Calculated properties

1. gas-phase reaction HfCpCl3 + cyclo[CH2SiH2CH2SiH2] → Hf(CH2SiH2CH2SiH2(cyclo[CHCHCHCHCH]))Cl3, second reactant: a molecular model of a carbosilane ring of two Si; surface modeled: a low-k organosilicate: ωB97X-D3(BJ) (remark: another of the model's groups binds in the highest saddle, which may lie too low) zero-point energy correction to the activation enthalpy from separated reactants (singlet pathway) 4.6 kJ mol⁻¹